First-principles data

Pd2NiSb6 [P-31m] | PBEsol | volume 22.6 Å^3/atom
LuB₁₂ (lutetium dodecaboride) [Fm3̄m] | r2SCAN+rVV10 | volume 7.9 Å^3/atom
Sc₂PTe₂ [R3̄m] | rVV10 (remark: without LO-TO splitting) | highest Γ-point phonon frequency 293 cm^-1
AgFeI₄ [I4̄] | PBEsol (remark: not the ground state) | bulk modulus B 9 GPa
AuAgIn [P4/nmm] | HSE06 | N(E) within ~0.2 eV of EF 0.275 states/eV per atom
MoTe₂ (molybdenum ditelluride) [P6̄m2], 2D sheet, 4L | HSE06 (remark: doubtful) | orientationally averaged effective hole mass (harmonic average) 0.553 m_0
ordered In₀.₆₂₅Al₀.₃₇₅N [Pm], substitutional sulfur on the nitrogen site (site 1 of 6), 1/16 substitution | HSE06 | calculated largest Eg near the Fermi energy 1.699 eV | calculated ε(lowest unoccupied) − ε(highest occupied) 0.000 eV
Cu₂CrS₄ [I4̄2m], 2D sheet, thickness 1 layer | r2SCAN+rVV10 | IP 5.57 eV
Cd₂Zn₄STe₅ [Cm] | evGW0@r2SCAN | calculated energy band gap 1.90 eV
AuCu₄(010) slab [Immm], 5.3 Å thick | BEEF-vdW (remark: doubtful: the k-mesh, or the interpolation on it, may be too coarse) | vacuum work function 4.74 eV
AlP₃(112̄0) slab [R3̄m], 10.6 Å thick | r2SCAN | surface energy per unit area 0.77 J/m2
Rh₄Pd, (001) surface slab, t_film ≈ 14 Å, surface ∥ parent {110}_cubic | HSE06 | calculated energy band gap 0.00 eV
ordered Cs₀.₂Rb₀.₈I [R3̄m], substitutional strontium on the rubidium site (site 2 of 2), 1/12 substitution | LDA (remark: doubtful: it includes the strain energy of another functional's geometry) | substitutional energy 1.09 eV
CaPdCd [Pnma], neutral Ca vacancy, 24-atom cell | r2SCAN | N(E) within ~0.4 eV of EF 0.381 states/eV per atom
BeHgS₂(100) slab [Pna2₁], 16.0 Å thick | HSE12s | conduction band minimum below the vacuum level 3.90 eV
TiWPt₂Si₄ [P4/mmm], neutral vacant platinum site (next to 2 Pt, 8 Si and 4 W), 32-atom supercell | PBEsol | N(E) within ~0.4 eV of EF 0.535 states/eV per atom